SiSn (space group P3̄m1, No. 164) by MS2 (remark: doubtful) => density of states within about 0.2 eV of the Fermi level 0.229 states/eV per atom
AgCo (space group Pmm2, No. 25), at the lattice parameters of CoCu by PBE => density of states within about 0.2 eV of the Fermi level 0.973 states/eV per atom, spin polarisation near the Fermi level -71.56 %, largest spin moment on one atom 1.466 μB
rock-salt indium(III) nitride (space group Fm3̄m, No. 225) by RPBE => density of states within about 0.2 eV of the Fermi level 0.024 states/eV per atom
AlGaCu₃Ce (space group P2/m, No. 10) by LDA (remark: doubtful) => density of states within about 0.2 eV of the Fermi level 1.001 states/eV per atom
CsCl-type ZnAu by PBEsol => density of states within about 0.2 eV of the Fermi level 0.231 states/eV per atom, mean Fermi velocity 14.83 10⁵ m/s, melting point 832.2 K [expt.: melting point = 760 °C]
NiPtCo₂Fe₂ (space group P4mm, No. 99), +3.6% biaxial strain parallel to (001) by PBEsol => density of states within about 0.2 eV of the Fermi level 0.802 states/eV per atom, spin polarisation near the Fermi level -60.08 %, largest spin moment on one atom 2.789 μB
tantalum(IV) sulfide, two-dimensional crystal by PBEsol => density of states within about 0.2 eV of the Fermi level 0.734 states/eV per atom
CoFeK₂Se₄ (space group C2, No. 5), +1.2% biaxial strain parallel to (001) by PBEsol => density of states within about 0.2 eV of the Fermi level 0.486 states/eV per atom, spin polarisation near the Fermi level 89.19 %, largest spin moment on one atom 2.718 μB
Si₅C₃Ge₂ (space group I4̄m2, No. 119) by SCAN => density of states within about 0.2 eV of the Fermi level 0.189 states/eV per atom
NbWS₄ (space group P6̄m2, No. 187) by MS2 => density of states within about 0.2 eV of the Fermi level 0.447 states/eV per atom
full-Heusler GaMnCo₂ by PBEsol => density of states within about 0.2 eV of the Fermi level 0.588 states/eV per atom, mean Fermi velocity 1.911 10⁵ m/s, spin polarisation near the Fermi level 69.58 %, largest spin moment on one atom 2.628 μB [expt.: ordered moment = 3 μB (L21, for Mn)]
TaC (space group P63mc) by r²SCAN => density of states within about 0.2 eV of the Fermi level 0.347 states/eV per atom
AlTa₂CN₂ (space group Pm, No. 6) by r²SCAN => density of states within about 0.2 eV of the Fermi level 0.328 states/eV per atom
NiCoSi₂ (space group Pmn2₁, No. 31), at the lattice parameters of CoNiGe₂ by PBE => density of states within about 0.2 eV of the Fermi level 0.355 states/eV per atom
ZrWS₃Se (space group P3m1, No. 156) by PBEsol => density of states within about 0.2 eV of the Fermi level 0.286 states/eV per atom
Sc₄COCl₄, two-dimensional crystal, biaxially strained in plane by +0.75% by PBE => density of states within about 0.2 eV of the Fermi level 0.310 states/eV per atom
AuFeV₆ (space group Pm3̄, No. 200) by PBEsol => density of states within about 0.2 eV of the Fermi level 1.001 states/eV per atom
SnSrI₂ (space group P3̄m1, No. 164) by PBEsol => density of states within about 0.2 eV of the Fermi level 0.729 states/eV per atom, mean Fermi velocity 3.721 10⁵ m/s
Sn2GeSi (space group Pmm2), +1.5% biaxial strain in the (100) plane by PBE => density of states within about 0.2 eV of the Fermi level 0.076 states/eV per atom
NiRuGe₂ (space group P4/mmm, No. 123) by PBEsol => density of states within about 0.2 eV of the Fermi level 0.498 states/eV per atom, mean Fermi velocity 4.296 10⁵ m/s
MoTaN₂ (space group P6̄m2, No. 187), under 2 GPa by PBE => density of states within about 0.2 eV of the Fermi level 0.403 states/eV per atom
MoPt2-type Pt₂V by vdW-DF => density of states within about 0.2 eV of the Fermi level 0.684 states/eV per atom, mean Fermi velocity 4.688 10⁵ m/s
PtAu (space group Pm-3m) by LDA => density of states within about 0.2 eV of the Fermi level 0.733 states/eV per atom, mean Fermi velocity 4.695 10⁵ m/s, energy relative to the CuPt type structure 99.70 meV/atom
Pd2In2Bi (space group P3m1), on the lattice of Ni2In2Bi by revPBE => density of states within about 0.2 eV of the Fermi level 0.423 states/eV per atom